Ba7Ru4O15Cl2 (R-3m) by r2SCAN meta-GGA => distance between the nearest ruthenium and oxygen atoms 1.87 Å, distance between the nearest barium and oxygen atoms 2.54 Å, distance between the nearest barium and chlorine atoms 3.16 Å
Sr₂MnRh₄Sb₃ (P-4m2) by r2SCAN meta-GGA => modulus of the manganese nuclear quadrupole coupling e²Qq/h 20.6 MHz, maximum manganese nuclear quadrupole resonance (NQR) frequency 6.18 MHz
Ir₂ZnSi (Cmcm), iridium-193 Mössbauer spectra by r2SCAN meta-GGA => Ir isomer shift relative to Ir metal -0.81 mm/s
Ba6RhAgAu2 (R3) by r2SCAN meta-GGA => average Bader volume of Ba 39.3 Å³, average Bader volume of Rh 44.6 Å³, average Bader volume of Ag 49.0 Å³, average Bader volume of Au 48.5 Å³
La₃N₂Cl (P6₃/mmc) by r2SCAN meta-GGA => color coordinate L* 46, color coordinate a* 37, yellowness (b*) 3, metric chroma C*ab 37
Sr2Pd3Sb3 (Immm) by r²SCAN+rVV10 => real permittivity ε′ at 633 nm 0.81, dielectric loss factor ε″ at 633 nm wavelength 11
lanthanum cobalt phosphide oxide (P4/nmm) by r2SCAN meta-GGA => modulus of the cobalt nuclear quadrupole coupling e²Qq/h 42.2 MHz, maximum cobalt nuclear quadrupole resonance (NQR) frequency 9.05 MHz, P-site Vzz -0.39 ×10²¹ V/m², EFG asymmetry parameter η at the P site 0.00, O-site Vzz 1.37 ×10²¹ V/m², EFG asymmetry parameter η at the O site 0.00
V₃Rh (Immm) by r2SCAN meta-GGA => ħω_p (intraband, unscreened) 3.99 eV, lowest unscreened intraband plasma energy over electric-field directions 3.52 eV, lowest plasmon frequency 10.51 eV, plasmonic figure of merit −ε′/ε″ at 633 nm 0.28, opaque-surface solar absorptance α_sol 33 %, luminous transmittance of a 10 nm thick film 16 %
Mg₂Ga₃Al₃ (Pmmm) by r2SCAN meta-GGA => elastic constant C44 25.0 GPa, elastic constant C55 19.3 GPa, elastic constant C66 28.4 GPa
Cs₂NaCaBr₅ (Cmc2₁) by r²SCAN+rVV10 shifted to the HSE06 gap => refractive index for 589 nm light polarised parallel to the a-axis 1.73, refractive index at 589 nm for light polarized along b 1.74, index of refraction along c at a wavelength of 589 nm 1.72
Y₈Sn₅P (I-4) by r2SCAN meta-GGA => elastic constant C16 -8.7 GPa
Ag₂CdSnSeS₃ (Cm), tin-119 Mössbauer spectra by r²SCAN+rVV10 => Sn Mössbauer isomer shift with respect to CaSnO₃ or SnO₂ 1.48 mm/s, QS(Sn) 0.06 mm/s, Sn-site Vzz -0.69 ×10²¹ V/m², EFG asymmetry parameter η at the Sn site 0.39
Li4Sr3Ge2N6 (C2/m) by r2SCAN meta-GGA => elastic constant C46 -6.3 GPa
Bi₃O₄F (C2/c) by r²SCAN shifted to the HSE06 gap + SOC => RI (long-wavelength limit) 2.22, ε∞ 4.94, refractive index at 589 nm 2.33, static electronic birefringence 0.082, birefringence value (Δn) at λ = 589 nm 0.100, constringence 15
Fe₃NiN (Cmcm) by r2SCAN meta-GGA => saturation magnetisation μ_0M_s 2.00 T, Fermi-level spin polarization -50 %; vs experiment: Fe3NiN (Pm-3m): saturation moment per atom = 1.44 μB
rubidium vanadyl phosphate (P2₁2₁2₁) by r²SCAN+U => net spin moment 0.1 Bohr magnetons per atom
V₅MoGe₂ (P-4m2) by r2SCAN meta-GGA => average V Bader charge 0.58 e, average Mo Bader charge -0.42 e, average Ge Bader charge -1.23 e
BaAg₂Br₄ (I-42d) by r²SCAN+rVV10 => ab-plane hole mass 3.6 m_0, m*h,∥c 1.5 m_0
Ag₇Zn₂GaSn₂ (Cmmm) by r2SCAN meta-GGA => interband ε2 at 0.5 eV 71, interband ε2 at 0.75 eV 77, interband ε2 at 1 eV 55, interband ε2 at 1.25 eV 34, interband ε2 at 1.5 eV 23, interband ε2 at 2 eV 14
Ti₆Fe₅ (Immm) by r2SCAN meta-GGA => average Ti Bader charge 1.22 e, average Fe Bader charge -1.47 e
RbTc(PO₄)₂ (C2/m) by r2SCAN meta-GGA => formation energy per atom -2.1 eV/atom
RbCaMn2Cl8 (P-3) by r²SCAN+U+rVV10 => m(Mn) 4.04 Bohr magnetons
Ni3P2 (C2/m) by r2SCAN meta-GGA => interband ε2 at 0.5 eV 44, interband ε2 at 0.75 eV 39, interband ε2 at 1 eV 34, interband ε2 at 1.25 eV 30, interband ε2 at 1.5 eV 21, interband ε2 at 2 eV 14
CaSc₂Ga₆ (Immm) by r2SCAN meta-GGA => Ca-site Vzz 3.72 ×10²¹ V/m², EFG asymmetry parameter η at the Ca site 0.71, modulus of the calcium nuclear quadrupole coupling e²Qq/h 3.67 MHz, maximum calcium nuclear quadrupole resonance (NQR) frequency 0.744 MHz, Sc-site Vzz -3.25 ×10²¹ V/m², EFG asymmetry parameter η at the Sc site 0.38
Ba2Ag3AuZn4 (P-4m2) by r2SCAN meta-GGA => density of states at the Fermi level 0.42 per eV per atom
Hf(BH₄)₄ (P-43m) by r²SCAN + SOC => energy separation of the spin-split valence bands 0.00 meV, spin-splitting energy ΔE (CB) 0.00 meV
GdMo₂Al₄ (I4/mmm) by r2SCAN meta-GGA => elastic constant C11 249 GPa, elastic constant C12 98.5 GPa, elastic constant C13 60.3 GPa, elastic constant C33 307 GPa, elastic constant C44 77.1 GPa, elastic constant C66 112 GPa
PrPt₂B₂C (I4/mmm) by r2SCAN meta-GGA => occupation n_5d per Pr atom 1.9, mean energy of the filled praseodymium 5d states measured from the Fermi level -3.67 eV, occupation n_5d per Pt atom 8.8, mean energy of the filled platinum 5d states measured from the Fermi level -4.53 eV, occupation n_2p per B atom 2.5, mean energy of the filled boron 2p states measured from the Fermi level -5.65 eV
C5H5N2NaO4 (P-1) by r²SCAN+rVV10 => ratio of bulk modulus to shear modulus 2.66, longitudinal acoustic velocity 4.42 km s⁻¹, transverse speed of sound 2.21 km s⁻¹, mean sound velocity vm 2.48 km s⁻¹, Debye temperature TD 340 K, κph,min 1.0 W/(m·K)
PtGa₂I₄Br₄ (C2/m) by r²SCAN+rVV10 => occupation n_5d per Pt atom 8.9, band center ε_5d − E_VBM of occupied Pt states -1.81 eV, occupation n_4s per Ga atom 1.0, band center ε_4s − E_VBM of occupied Ga states -7.39 eV, occupation n_4p per Ga atom 1.7, occupation n_5p per I atom 5.0
Ag6RhF12 (R-3) by r2SCAN meta-GGA => Ag-site Vzz 3.94 ×10²¹ V/m², EFG asymmetry parameter η at the Ag site 0.46, Rh-site Vzz -2.93 ×10²¹ V/m², EFG asymmetry parameter η at the Rh site 0.00
Ba₂PdP (P2₁/m) by r²SCAN+rVV10 => density of states at the Fermi level 0.68 per eV per atom